Computed values

Ga5Sb3Se3 in Pmm2
functional: B3PW91
computed smallest direct gap: 1.092 eV